Computed values

Crystal; Symmetry; Method; Remark; E_f [eV/atom]; expt.
Mn4Ir2Co; R-3m; PET-OMat-S (machine-learned potential); -; 0.07; -
Cs3FeO4; I4/mmm; SCAN+rVV10; -; -1.48; -
CaBiSe2F; P4/nmm; HSE06; -; -1.82; -
SmInTe2; R-3m; PBEsol; -; -0.89; -
Nb6ZnBi2; P-62m; PBEsol; -; 0.13; -
V2C; I4/mcm; MS-PBEl; doubtful: it includes the strain energy of another functional's geometry; -0.38; V2C (β, hexagonal, P63/mmc): formation enthalpy = -147.4 kJ/mol (298 K)
CrRu2Rh6; C2/m; SevenNet-0 (machine-learned potential); -; 0.00; -
Sc4HfTaCo6; I4/mmm; r2SCAN; -; -0.35; -
ordered NbW0.2Mo0.8; P4/mmm; HSE06; -; -0.12; -
SnW3Se8; Imm2; r2SCAN+rVV10; doubtful: it includes the strain energy of another functional's geometry; -0.35; -
Fe4CoMn4; I4/mmm; SevenNet-l3i5 (machine-learned potential); -; -0.04; -
CuAl2AsSe2; I-4m2; HSE06; doubtful: it includes the strain energy of another functional's geometry; -0.74; -